First-principles data

perovskite-structured SrHfO₃ (film orientation: (111), biaxial strain: +2%, SG: P21/c) was studied in r2SCAN+rVV10 (remark: not checked against measurements), where its CN_eff(Hf) equals 6, its greatest distance of any Hf atom from its ideal site equals 0.00 Å and its greatest distance of any O atom from its ideal site equals 0.40 Å. Within HSE06 on r2SCAN geometries, the antiphase boundary on (110) in ZnS in F-43m (after sliding sideways from the ideal structure, with 10×10²⁰ free holes per cm³) (remark: not checked against measurements; the cell has little or no gap) is found to have a fault energy per unit area of 1983 mJ/m². the decomposition of chemisorbed or physisorbed RhI₃ to surface-bound RhI₂ and I on Al/Rh-terminated RhAl(110) was studied in optB88-vdW//rev-vdW-DF2 (remark: the same calculation in rev-vdW-DF2 missed its lab check), where its ETS − EIS, with the adsorbed reactant as initial state equals 0.06 eV and its ETS relative to the gas-phase reactant equals -5.99 eV. gaseous PCl2 (name: phosphorus dichloride) was studied in binary-encounter-Bethe (BEB) theory on Hartree-Fock orbitals with an ωB97M-V threshold (remark: not checked against measurements), where its σ_max (total electron-impact ionization) equals 9.44 Å² and its electron impact energy at maximum σ_ion equals 67 eV. Within r2SCAN meta-GGA, Ru at the bcc Mo Σ13 (510)[001] symmetric tilt boundary (area per solute atom of 0.76 nm²) (remark: not checked against measurements) is found to have an E_seg^FS (substitutional site in bulk Mo → as-cleaved surface site, negative = bound) of -1.11 eV. Si-H scission by H₃PO₄ (aq., SiH(SiH₃)₂-H cluster for Si) (3 additional explicit water molecules, 1 M etchant, direct pathway without adduct formation) was studied in B3LYP-D4/C-PCM (remark: this method missed its lab check), where its ΔG(lower → upper point) at T = 25 °C using the barrier-determining pair from ωB97M-V equals 119.8 kJ mol⁻¹. Within r2SCAN-D4//ωB97X-D3(BJ), the gas-phase dissociative ionization e⁻ + CuCp(PMe3) → Cu(PMe3) + Cp⁺ + 2 e⁻ (remark: not checked against measurements) is found to have an Eth (thermochemical, 0 K) of 11.88 eV. The reaction [C4H9S]* + W(CO)6 → [C4H9S]W(CO)5* + CO at a full inhibitor layer of butanethiol (bound by BuSH → C4H9S* + ½ H2; 5.6 per nm²), less one molecule per cell, on clean TiN(100) (1.78 nm² supercell) was studied in optB88-vdW//r2SCAN+rVV10 (remark: not checked against measurements; other bonds change too; the reference layer relaxed to a lower form; the separated products may be too high), where its ΔE, separated reactants → separated products equals 1.74 eV.